Calculated properties

| crystal | space group | system | method | remark | result |
|---|---|---|---|---|---|
| near-interfacial H_i defect in the SiO2-on-Si(001) structure (model #3) | - | z = 5.6 Å into a-SiO2 (z = 0 at interface 1), nearest bonded atoms 1 O at q = +1 and 1 Si at q = -1 | DFT (r2SCAN) | one site in one model; one charge is only metastable; a lower state of another sort isn't counted; the same calculation in HSE06 missed its lab check | +1/0 trap level above the silicon valence band edge 1.24 eV |
| amorphous Si3N4 with 4.3 NH2 and 4.3 NH per nm² | - | etch step (*N)3SiF + HF(g) + H2O(g) → (*N)2SiF2 + *NH + H2O(g) (HF breaking the Si-N back bond, with H2O as the proton's relay), initial bond lengths at one Si site: Si–F 1.59 Å, Si–N 1.73, 1.76, 1.78 Å, cell area 1.16 nm² | rev-vdW-DF2//r2SCAN+rVV10 | not checked against measurements; its edge-sharing tetrahedra may be unusually reactive; one patch of a glass that a learned potential made; one site of one small amorphous model; the surface is metastable, as it has a lower form | reaction energy from the separated reactants to the separated products -0.25 eV |
| non-crystalline In2O3 | - | O atom (bonded to 3 In; 3.25 Å from the defect) at an O vacancy (charge +2; the missing O was bonded to 3 In; nearest metals In at 2.1 Å, In at 2.1 Å, In at 2.3 Å, In at 3.5 Å and In at 3.6 Å) | DFT (r2SCAN) | such values missed their lab check; a learned potential made the glass; includes a lasting rearrangement of the glass | C_Q(¹⁷O) 5.48 MHz; quadrupolar asymmetry parameter η_Q 0.43 |
| non-crystalline Ga2O3 | - | H atom (neighbours Ga at 1.61 Å (which has 4 O), Ga at 1.76 Å (3 O); nearest O at 2.55 and 2.56 Å) at an O vacancy holding one H (charge 0; as H on metal; the missing O was bonded to 3 Ga; nearest metals Ga at 1.7 Å, Ga at 1.8 Å, Ga at 2.1 Å, Ga at 3.4 Å and Ga at 3.4 Å) | HSE06 on r2SCAN geometries | not checked against measurements; a learned potential made the glass; this form is never the stable one in HSE06 | ¹H isotropic hyperfine coupling constant 114 MHz; principal hyperfine parameter A_ii of ¹H (smallest in magnitude) 106 MHz; middle eigenvalue of the ¹H hyperfine matrix (ordered by magnitude) 109 MHz; ¹H HFCC (largest-magnitude principal component) 128 MHz |
| RhAl | Pm-3m | Mn on Al's site at the antiphase boundary on (110), with a shift of 1/2[1-11], after sliding sideways from the ideal structure | RPBE on r2SCAN geometries | not checked against measurements | segregation energy at the site closest to the fault plane (negative = bound) 0.235 eV; E_seg at the most stable site near the fault, negative for binding 0.154 eV |
| reaction of H2O with Ge(OH)3(OSiH3) in water to give SiH3(OH) and Ge(OH)4 | - | undissociated solutes at 1 mol L⁻¹ in pure water, no explicit solvent molecules | DLPNO-CCSD(T)/CBS//B3LYP-D4 plus ωB97M-V/SMD solvation | checked against only a few measurements | ΔG_rxn at 25 °C 1.5 kJ mol⁻¹ |
| tetragonal (P42/nmc) Hf0.5Zr0.5O2 with Nb on 12.5% of the cation sites and N on 6.25% of the anion sites | - | stress-free, one quasi-random Hf14Zr14Nb4O60N4 cell | DFT (r2SCAN) | not checked against measurements | theoretical E_gap (counting any defect levels) 3.51 eV |
| B1 MgO | - | P at an interstitial site (P_i), most stable configuration on the diffusion path | DFT (PBEsol) | a rival form or path lies close; not checked against measurements | lowest principal elastic dipole moment at charge +3 and E_F = E_v (positive sign: defect expands the lattice) 27.3 eV; intermediate principal value of the elastic dipole tensor (positive = expansive) for charge state +3, Fermi level at the VBM 27.3 eV; maximum eigenvalue of the elastic dipole tensor P_ij for q = +3 and E_F = E_VBM (positive = expansive) 39.9 eV |
| amorphous gallium zinc oxide with an atomic Ga:Zn ratio of 1:2 | - | Ga atom (neighbours O at 1.79, 1.83 and 1.88 Å; nearest metal Zn at 3.03 Å; 1.58 Å from the defect) with the most spin in its sphere at an O vacancy (charge +1; the missing O was bonded to 1 Ga and 3 Zn; nearest metals Ga at 1.6 Å, Zn at 2.0 Å, Zn at 2.2 Å, Zn at 2.3 Å and Zn at 3.2 Å) | DFT (r2SCAN) | not checked against measurements; a learned potential made the glass; this method's Ga and In couplings were 30 to 70% too small in two measured radicals; the isotropic part lacks core polarization; this form is never the stable one in HSE06 | ⁶⁹Ga Fermi-contact hyperfine constant 1654 MHz; ⁶⁹Ga principal HFCC (smallest in magnitude) 1582 MHz; principal value of A(⁶⁹Ga) with the second-largest magnitude 1584 MHz; principal ⁶⁹Ga hyperfine coupling constant of largest magnitude 1797 MHz |
| Mg at the fcc Ir Σ5 (210)[001] symmetric tilt GB | - | solute coverage of one atom per 0.83 nm² | DFT (r2SCAN) | only its sign was checked against measurements; the fracture surfaces are metastable | ΔW_sep per solute atom (Rice-Wang), solute at the most stable site of either fracture surface, negative for embrittlement -1.18 eV; areal change in separation energy caused by the solute, for the most favorable site on either fracture surface -0.23 J/m² |
| CH2CC* on Ru(0001) | - | - | r2SCAN+rVV10//rev-vdW-DF2 | the same calculation in rev-vdW-DF2 missed its lab check | reaction energy of formation from gaseous CH4 and gaseous H2 3.26 eV |
| amorphous GeSe2 | - | reaction Se-Se + HF → Se-F + H-Se of one molecule with one Se-Se bond, at one 2.31 Å bond picked as typical, with the attacked Se bonded to 1 Se and 1 Ge, and the leaving Se to 1 Se and 1 Ge at an angle of 100° to the bond | PBE0-D3(BJ) on r2SCAN+rVV10 geometries | a learned potential made the glass | theoretical Γ-point band gap of the cell before the molecule is introduced 2.25 eV; theoretical Γ-point band gap of the supercell in the pre-reaction complex 2.25 eV |
| zincblende BAs | - | C at an interstitial site (C_i), defect charge +1, spin moment 1 μ_B, 1×10²⁰ defects per cm³, 300 K, BTE-RTA, phonon-electron scattering not included | HSE06 (partly with r2SCAN force constants) + T-matrix and Boltzmann transport | the same calculation in r2SCAN missed its lab check on dopants that give free carriers; leaves out scattering by the defect's spin or reorientation; from a small supercell, whose images affect the defect strongly | phonon frequency at 50% cumulative lattice thermal conductivity 4.0 THz; phonon mean free path at 50% cumulative thermal conductivity 160 nm |
| atomic O adsorbed on bare anatase TiO2(101) | - | adsorbate density 0.86 nm^-2 | HSE06-D3//r2SCAN+rVV10 | not checked against measurements | adsorption energy, negative when adsorption is favourable -1.84 eV; adsorption energy referenced to half a gas-phase O2 molecule 0.87 eV |
| gas-phase ion-pair formation e⁻ + IrCp(CO)(CNMe) → IrCp(CNMe)⁻ + CO⁺ + e⁻ | - | CNMe: methyl isocyanide | ωB97M-V//ωB97X-D3(BJ) | not checked against measurements | 0 K thermochemical threshold energy 15.75 eV |
| Hf in place of Al at the 180° domain wall on (21-30) in wurtzite AlN | - | an IDB* with a kink every 2½ cells, whose step moves those kinks, at +2% biaxial strain across the polar axis, charge +1, one defect per 82 Å² of wall | LDA on r2SCAN+rVV10 geometries | not checked against measurements; uncorrected for its images' field, which can attract the wall | energy of attraction between the defect and the domain wall (negative if they repel) 0.112 eV; absolute domain-to-domain energy difference of the defect 0.000 eV |
| fluorosilicate glass (SiOF) with 7% F (modelled as Si36F8O68) | - | one triplet O2 molecule, at one cell's lowest site, centred 3.2 Å from the nearest atom of the undisturbed glass, closest contact O to F 3.14 Å | rev-vdW-DF2 on r2SCAN+rVV10 geometries | not checked against measurements; the glass is a bond-switching model; the search can miss sites where the gas takes an electron or reacts | E_sol (vs. free gas, < 0 if bound) -0.25 eV |
| tin-doped HfO2 in the polar Pca2_1 phase, Sn on 18.8% of cation sites | - | zero external stress, random alloy modelled by one Hf26Sn6O64 SQS | r2SCAN+rVV10 | - | volume per cation 33.24 Å^3; mean polar shift of the anions from ideal fluorite positions 0.262 Å |
| a free-standing (101) film of 6 cation layers cut from polar orthorhombic (Pca21) ZrO2 | - | polar axis c, with 3 H2O taken up on each face and 1 × (H⁺ taken off on the positive face and H⁺ added on the negative face) per 37 Å² cell | r2SCAN+rVV10 | not checked against measurements | mean cation–anion bond length in cation layer 1 (numbered from the positively polarized face) 2.109 Å; mean cation–anion bond length in cation layer 2 (numbered from the positively polarized face) 2.171 Å; mean cation–anion bond length in cation layer 3 (numbered from the positively polarized face) 2.147 Å; mean cation–anion bond length in cation layer 4 (numbered from the positively polarized face) 2.144 Å; mean cation–anion bond length in cation layer 5 (numbered from the positively polarized face) 2.143 Å; mean cation–anion bond length in cation layer 6 (numbered from the positively polarized face) 2.138 Å |
| Al(NEt2)3 adsorbed on bare Cu(111) | - | not dissociated, surface concentration 0.67E14 cm-2 | r2SCAN+rVV10 | this method missed its lab check; counts from the monomer, though the vapour can be largely dimers | adsorption energy, negative when adsorption is favourable -2.14 eV |
| TiCl(a) → Ti(a) + Cl(a) on the Si-terminated (111) face of the C54 polymorph of TiSi2 | - | - | r2SCAN+rVV10//rev-vdW-DF2 | this method puts whole depositions too far uphill | ΔE_rxn (species adsorbed separately) 1.09 eV |
| H2F3⁻-mediated Si–O bond scission in the SiO2 model cluster Si(OH)2F-OSi(OH)3 in water | - | with 3 extra explicit water molecules and 1 M etchant, via an associative route | r2SCAN-D4/SMD//B3LYP-D4 | this method missed its lab check | ΔG of the product complex vs. separated reactants (25 °C) -21.0 kJ mol⁻¹ |
| gas-phase reaction InH2(vinyl) → InH + C2H4 | - | - | ωB97M(2)//PBE0-D3(BJ) | not checked against measurements | reaction enthalpy change, ΔH_rxn (298 K) -11.7 kJ mol⁻¹ |
| C on As's site in free-standing monolayer arsenene (buckled honeycomb) | - | - | hybrid DFT (HSE06) | such values missed their lab check | ε(1+/0) − E_v 0.13 eV; donor ionization energy (1+/0) 2.15 eV; vacuum-referenced (+1/0) charge transition level -5.73 eV; acceptor ionization energy (0/1-) 1.97 eV; E_c − ε(0/1-) 0.30 eV; vacuum-referenced (0/-1) charge transition level -3.88 eV |